Within DFT-PBEsol, an IrAsTe(0 0 1) slab (P21/c) (15.5 Å thick film) is found to have a theoretical energy gap of 0.28 eV. Within DFT-r2SCAN, a two-dimensional crystal of ordered HfSSe0.6Te0.4 (Cm) (N = 2 layers) is found to have a theoretical energy gap of 0.35 eV. Within DFT-HSE06, AgSbSe (Pnma) is found to have a theoretical energy gap of 0.62 eV. A (11-20) film of Ga3AlPSb3 (about 8 Å thick (on the ordered crystal's own axes), with As for the outermost Sb) was studied in HISS, where its theoretical energy gap equals 1.91 eV. Within r2SCAN+rVV10, an Al2GaScO6(10-10) slab (P-3m1) (10.9 Å thick film) is found to have a theoretical energy gap of 2.96 eV. Within DFT-HSE06, a thin (001)-oriented layer of RuY3Ba (thickness ≈ 13 Å, indices referred to the ordered cell, Sr substituted for the outermost Ba) is found to have a theoretical energy gap of 0.00 eV. Mg2Si3O8 (C2/m) was studied in HISS, where its theoretical energy gap equals 8.62 eV. an AuPtMg2Ba(1 0 0) slab (I4mm) (6.6 Å thick film) was studied in DFT-r2SCAN, where its theoretical energy gap equals 0.00 eV. Within DFT-HSE06, CaNiSiGe2 (I4mm) is found to have a theoretical energy gap of 0.00 eV. an ordered GaP0.75Sb0.25(1 0 0) slab (I-42m) (8.4 Å thick film) was studied in DFT-r2SCAN (remark: doubtful: the cells may differ in a second way, such as a distortion that only some of them made, so their differences needn't come from the stated change), where its theoretical energy gap equals 0.00 eV. NaPSe3 (P-1) was studied in DFT-r2SCAN, where its theoretical energy gap equals 1.34 eV. A thin (110)-oriented layer of Au4PdCa5 (t ≈ 8 Å, outermost Au atoms replaced with Cu) was studied in DFT-HSE06, where its theoretical energy gap equals 0.00 eV.